Computed values

Ru (P6_3/mmc), interstitial-interstitial H–N complex, 96-site supercell, H–N distance 4.72 Å, no shared host neighbors, H coordinated by 6 Ru and N by 6 Ru by RPBE on rescaled r2SCAN geometries (remark: not checked against measurements) => binding energy (positive if they attract) -0.022 eV
NiAl (Pm-3m), interstitial-substitutional H-O pair, with O replacing Ni and displaced from the ideal lattice site,, CsCl-type structure, 108-site supercell by PBEsol on rescaled r2SCAN geometries (remark: not checked against measurements; the lone H has another site of nearly the same energy; may include binding to the vacancy beside O) => binding energy (of the most stable configuration found, positive if they attract) 0.358 eV
one Pb atom on a free-standing trigonal-prismatic (1H) WSe2 monolayer with two adjacent Se top-bottom pairs missing by rev-vdW-DF2 on r2SCAN+rVV10 geometries (remark: the same calculation in r2SCAN+rVV10 missed its lab check) => binding energy (at its deepest site, against the free atom, positive if bound) 3.28 eV, energy relative to the free atom (at the transition state for passing through) -1.00 eV, energy relative to an adatom on the pristine sheet (at its deepest site) -2.34 eV, energy relative to an adatom on the pristine sheet (at the transition state for passing through) -0.06 eV
Mo (Im-3m), Si-Cl complex formed by replacing two Mo atoms with one Si and one Cl, 108-site supercell, pair separation 3.01 Å, lattice-site separation 3.15 Å, 4 common host neighbors by r²SCAN (remark: this method missed its lab check on indium's pairs in Cu and Ag; may not be converged with the k-mesh) => binding energy (positive if they attract) -0.064 eV
Cu (Fm-3m), pair of Mg atoms, each substituting for Cu,, 108-atom host supercell by r²SCAN (remark: this method missed its lab check on indium's pairs in Cu and Ag) => binding energy (of the most stable configuration found, positive if they attract) 0.038 eV
CuAl2 (I4/mcm), Mn-C pair (Mn on Cu's site and interstitial C), θ phase structure, 96-site supercell, 5.69 Å apart, sharing no host neighbours, C beside 4 Al by PBEsol on rescaled r2SCAN geometries (remark: not checked against measurements; the functionals find different magnetic states; may not be converged with the k-mesh) => binding energy (positive if they attract) -0.019 eV
single Ga atom on free-standing ML 1H-WS2 with an in-plane S divacancy, both vacancies in the top face at adjacent sites by r2SCAN+rVV10 (remark: this method missed its lab check) => binding energy (at its deepest site, against the free atom, positive if bound) 2.33 eV, energy relative to the free atom (at the transition state for passing through) 1.55 eV, energy relative to bulk Ga (at its deepest site) 0.70 eV, energy relative to bulk Ga (at the transition state for passing through) 4.58 eV, energy relative to an adatom on the pristine sheet (at its deepest site) -1.36 eV, energy relative to an adatom on the pristine sheet (at the transition state for passing through) 2.51 eV
one Re atom on a free-standing octahedral (1T) PtS2 monolayer missing one S atom from the upper face and a nearest S atom from the lower face by rev-vdW-DF2 on r2SCAN+rVV10 geometries (remark: the same calculation in r2SCAN+rVV10 missed its lab check; the empty opening is metastable; a lower state that displaces an atom of the sheet isn't counted) => binding energy (at its deepest site, against the free atom, positive if bound) 5.71 eV
isolated Zr atom on a suspended pristine InSe monolayer by RPBE on r2SCAN+rVV10 geometries (remark: the same calculation in r2SCAN+rVV10 missed its lab check; a lower state that displaces an atom of the sheet isn't counted) => binding energy (at its deepest site, against the free atom, positive if bound) 3.37 eV
NiSi (Pnma), defect pair of platinum and off-center carbon, each replacing one nickel atom,, MnP-type, 96-site supercell, r = 3.37 Å (lattice-site spacing 2.69 Å), sharing 1 host neighbour(s), C environment 4 Si, 1 Ni by PBEsol on rescaled r2SCAN geometries (remark: not checked against measurements; may include binding to the vacancy beside C; the interaction reaches far, so further shells and periodic images may matter) => binding energy (positive if they attract) -0.088 eV
RuAl (Pm-3m), Cu-C pair (Cu on Ru's site and interstitial C), CsCl type structure, 108-site supercell, 4.70 Å apart, sharing 1 host neighbour, C beside 2 Al and 4 Ru by r²SCAN (remark: not checked against measurements) => binding energy (positive if they attract) -0.074 eV
Al (Fm-3m), Co-O pair (Co on Al's site and interstitial O), 108-site supercell by RPBE on rescaled r2SCAN geometries (remark: not checked against measurements; too high if the lone guest has a lower state with a moment; may not be converged with the k-mesh) => binding energy (of the most stable configuration found, positive if they attract) 0.010 eV